Calculated properties

transition-state theory on ωB97M-V//r2SCAN+rVV10 gives the reaction O-ZnMe* + H2O → O-Zn(OH)* + CH4 (co-reactant's ligand exchange; following O-H* + ZnMe2 → O-ZnMe* + CH4; the grafted Zn is bonded to one O and one OH of the surface) on hydroxylated wz-ZnO(0001) with 5.6 bridging OH per nm² (slab model with a 1.08 nm² lateral cell) (remark: r2SCAN+rVV10 missed its lab check on barriers; a lower path may exist; the barrier may be largely the molecule's release from another site; the polar slab has an unscreened field) a log10 of the surface reaction rate constant in s⁻¹, starting from the adsorbed state, at 400 °C of 3.0.

transition-state theory on r2SCAN+rVV10 gives the reaction O-W(NtBu)2(NMe2)* → O-WH(NtBu)2* + MeN=CH2 (β-hydride elimination; following O-H* + W(NtBu)2(NMe2)2 → O-W(NtBu)2(NMe2)* + HNMe2; the grafted W is bonded to one O of the surface) on α-cristobalite SiO2(101) with 4.9 single silanols per nm² (1.63 nm² cell) (remark: not checked against measurements) a decimal log of the per-second rate constant for surmounting the reaction barrier at 100 °C of -17.2, a decimal log of the per-second rate constant for surmounting the reaction barrier at 200 °C of -10.9, a decimal log of the per-second rate constant for surmounting the reaction barrier at 300 °C of -6.8 and a decimal log of the per-second rate constant for surmounting the reaction barrier at 400 °C of -3.9.

transition-state theory on HSE06-D3(BJ)//r2SCAN+rVV10 gives the reaction Si-H* + BEt3 → Si-BEt2* + C2H6 (ligand exchange on a hydrogen-ended surface) on Si(100)-(2×1), with one H on each dimer atom (1.18 nm² cell) (remark: not checked against measurements) a base-10 logarithm of the forward reaction rate constant (s⁻¹) from the adsorbed complex at 100 °C of 0.1, a base-10 logarithm of the forward reaction rate constant (s⁻¹) from the adsorbed complex at 200 °C of 2.7, a base-10 logarithm of the forward reaction rate constant (s⁻¹) from the adsorbed complex at 300 °C of 4.4 and a base-10 logarithm of the forward reaction rate constant (s⁻¹) from the adsorbed complex at 400 °C of 5.6.

transition-state theory on RPBE//r2SCAN+rVV10 predicts that the etch step (*Si)2GeCl2 → the surface without it + GeCl2(g) (GeCl2 leaving; once the site has reacted with 1 HCl) on Cl-covered Si0.5Ge0.5(100) surface (2×1, 1 Cl on each dimer atom) (at the Ge that starts bonded to Cl at 2.17, Cl at 2.19, Si at 2.41 and Si at 2.43 Å, whose 2.43 Å bond breaks, whose 2.41 Å bond breaks, 1.22 nm² cell) (remark: r2SCAN+rVV10 missed its lab check on barriers; includes the strain of a crowded layer; one random arrangement of the alloy) has a log (base 10) of the elementary rate constant for barrier crossing, in 1/s, at a temperature of 25 °C of -7.3, a log (base 10) of the elementary rate constant for barrier crossing, in 1/s, at a temperature of 250 °C of 1.7 and a log (base 10) of the elementary rate constant for barrier crossing, in 1/s, at a temperature of 600 °C of 6.5.

transition-state theory on rev-vdW-DF2//r2SCAN+rVV10 predicts that the etch step ClF3(g) → ClF2 (on a further N) + F (on the site's own Si), with none of the surface's bonds parted (the first reaction of ClF3 near the Si-N back bond of (*N)SiF3; once the site has reacted with 2 HF) on amorphous Si3N4 with surface concentrations [F] = 4.3 nm⁻² and [NH] = 4.3 nm⁻² (site Si initially bonded to F (1.57 Å), F (1.58 Å), F (1.58 Å) and N (1.67 Å), 1.16 nm² cell) (remark: r2SCAN+rVV10 missed its lab check on barriers; another bond may react more easily; its edge-sharing tetrahedra may be unusually reactive; one patch of a glass that a learned potential made; one site of one small amorphous model; the surface is metastable, as it has a lower form) has a log10 k (k in s⁻¹, reaction from the adsorbed state, 25 °C) of 10.4, a log10 k (k in s⁻¹, reaction from the adsorbed state, 250 °C) of 11.2 and a log10 k (k in s⁻¹, reaction from the adsorbed state, 600 °C) of 11.5.

transition-state theory on RPBE//r2SCAN+rVV10 gives the reaction OH* + N2H4 → NHNH2* + H2O (surface group's replacement) on hydroxylated monoclinic HfO2(-111), with 2.3 terminal OH and 2.3 bridging OH per nm² (simulation box cross-sectional area: 1.31 nm2) (remark: not checked against measurements; the barrier may be largely the molecule's release from another site) a base-10 logarithm of the forward reaction rate constant (s⁻¹) from the adsorbed complex at 100 °C of -0.7, a base-10 logarithm of the forward reaction rate constant (s⁻¹) from the adsorbed complex at 200 °C of 2.1, a base-10 logarithm of the forward reaction rate constant (s⁻¹) from the adsorbed complex at 300 °C of 3.9 and a base-10 logarithm of the forward reaction rate constant (s⁻¹) from the adsorbed complex at 400 °C of 5.1.

transition-state theory on rev-vdW-DF2//r2SCAN+rVV10 predicts that the reaction O-H* + SnI4 → O-SnI3* + HI (first ligand exchange) on hydroxylated bixbyite In2O3(111) surface with a bridging OH density of 3.4 nm⁻² (slab model with a 1.78 nm² lateral cell) (remark: r2SCAN+rVV10 missed its lab check on barriers; a lower path may exist; the products lie above the transition state; the saddle may be that of another motion) has a log10 of the surface reaction rate constant in s⁻¹, starting from the adsorbed state, at 400 °C of 4.9.

transition-state theory on HSE06-D3(BJ)//r2SCAN+rVV10 gives the reaction O-H* + SiMe3(NHSiMe3) → O-SiMe3* + SiMe3(NH2) (first ligand exchange) on OH-terminated amorphous InGaZnO4 (6.9 OH nm⁻²) (simulation box cross-sectional area: 1.16 nm2) (remark: r2SCAN+rVV10 missed its lab check on barriers; one patch of a glass that a learned potential made) a base-10 logarithm of the forward reaction rate constant (s⁻¹) from the adsorbed complex at 100 °C of -5.4, a base-10 logarithm of the forward reaction rate constant (s⁻¹) from the adsorbed complex at 200 °C of -1.8, a base-10 logarithm of the forward reaction rate constant (s⁻¹) from the adsorbed complex at 300 °C of 0.6 and a base-10 logarithm of the forward reaction rate constant (s⁻¹) from the adsorbed complex at 400 °C of 2.2.

transition-state theory on HSE06-D3(BJ)//r2SCAN+rVV10 predicts that the reaction OH* + N2H4 → NHNH2* + H2O (surface group's replacement) on hydroxylated hexagonal La2O3(0001) at a coverage of 10.0 OH per nm² (slab model with a 1.20 nm² lateral cell) (remark: not checked against measurements; the barrier may be largely the molecule's release from another site; the products lie above the transition state; the saddle may be that of another motion) has a log10 of the surface reaction rate constant in s⁻¹, starting from the adsorbed state, at 300 °C of 3.2 and a log10 of the surface reaction rate constant in s⁻¹, starting from the adsorbed state, at 400 °C of 4.5.

transition-state theory on RPBE//r2SCAN+rVV10 gives the reaction F* + H* → HF(g) (recombinative desorption) at two bonded surface atoms (Si-F and C-H) on 4H-SiC(11-20) slab with the remaining surface sites capped by H atoms (simulation box cross-sectional area: 1.07 nm2) (remark: r2SCAN+rVV10 missed its lab check on barriers; the products lie above the transition state) a decimal log of the per-second rate constant for surmounting the reaction barrier at 1100 °C of 1.2, a decimal log of the per-second rate constant for surmounting the reaction barrier at 1350 °C of 3.2 and a decimal log of the per-second rate constant for surmounting the reaction barrier at 1600 °C of 4.7.

transition-state theory on HSE06-D3(BJ)//r2SCAN+rVV10 predicts that the ligand transfer F* + SiCl(CH3)3 → Cl* + SiF(CH3)3, which hands Cl to a top Al atom (originally bonded to 4 F and 2 O) on AlOF in the amorphous phase (periodic surface cell, 1.39 nm² in area) (remark: r2SCAN+rVV10 missed its lab check on barriers; one site of one small amorphous model; the starting site has a lower form) has a log10 of the surface reaction rate constant in s⁻¹ at 150 °C, from the adsorbed state of -0.9, a log10 of the surface reaction rate constant in s⁻¹ at 250 °C, from the adsorbed state of 1.7 and a log10 of the surface reaction rate constant in s⁻¹ at 350 °C, from the adsorbed state of 3.4.

transition-state theory on RPBE//r2SCAN+rVV10 gives the etch step (*Ge)GeF3 → *GeF + GeF2(g) (GeF2 leaving) on H/Ge(111) at a coverage of one H on every top-layer Ge atom (simulation box with 1.25 nm² in-plane area) (remark: r2SCAN+rVV10 missed its lab check on barriers) a log (base 10) of the elementary rate constant for barrier crossing, in 1/s, at a temperature of 25 °C of -3.6, a log (base 10) of the elementary rate constant for barrier crossing, in 1/s, at a temperature of 250 °C of 3.5 and a log (base 10) of the elementary rate constant for barrier crossing, in 1/s, at a temperature of 600 °C of 7.3.

transition-state theory on ωB97M-V//r2SCAN+rVV10 gives the ligand transfer O* + COF2 → O-COF* + F*, which hands F to a top Sn atom (originally bonded to 5 O) on SnO2 (rutile, P4₂/mnm, clean (110) surface) (periodic surface cell, 1.29 nm² in area) (remark: not checked against measurements; a barrierless path may exist; a higher saddle may lie on the way; sensitive to the slab's thickness; the saddle covers only a later part of the step) a log10 of the surface reaction rate constant in s⁻¹ at 150 °C, from the adsorbed state of 2.3, a log10 of the surface reaction rate constant in s⁻¹ at 250 °C, from the adsorbed state of 4.3 and a log10 of the surface reaction rate constant in s⁻¹ at 350 °C, from the adsorbed state of 5.6.

transition-state theory on RPBE//r2SCAN+rVV10 gives the reaction CH3* → CH2* + H* (decomposition of an adsorbed fragment; the group's H moves to a surface P atom that is three or more bonds from its site, and its C atom bonds to a surface In atom that is two bonds from its site) at two bonded surface atoms (In-CH3 and P-H) on otherwise clean InP(110) surface (slab model with a 1.47 nm² lateral cell) (remark: r2SCAN+rVV10 missed its lab check on barriers) a log10 of k in 1/s for the activated step at a temperature of 400 °C of -7.9, a log10 of k in 1/s for the activated step at a temperature of 550 °C of -4.2 and a log10 of k in 1/s for the activated step at a temperature of 700 °C of -1.6.

transition-state theory on r2SCAN+rVV10 predicts that the etch step *TaO + *Cl → TaOCl(g) (the Ta is an adatom, and takes Cl from the terrace) on Cl-covered Ta(110) (0.8 Cl atoms per nm² on the terrace) (periodic surface cell, 1.23 nm² in area) (remark: not checked against measurements; the products lie above the transition state) has a lg k from the beginning of the path, k in s⁻¹, at 25 °C of 5.5, a lg k from the beginning of the path, k in s⁻¹, at 250 °C of 8.6 and a lg k from the beginning of the path, k in s⁻¹, at 600 °C of 10.3.

transition-state theory on HSE06-D3(BJ)//r2SCAN+rVV10 predicts that the reaction PHC(CH3)3* → PH* + H* + CH2C(CH3)2(g) (β-hydride elimination; the group's β H atom goes to a surface P atom that is bonded to its site) at two bonded surface atoms (Ga-PHC(CH3)3 and P-H) on otherwise clean GaP(110) surface (slab model with a 1.25 nm² lateral cell) (remark: not checked against measurements) has a log10 of k in 1/s for the activated step at a temperature of 400 °C of -6.2, a log10 of k in 1/s for the activated step at a temperature of 550 °C of -2.6 and a log10 of k in 1/s for the activated step at a temperature of 700 °C of -0.1.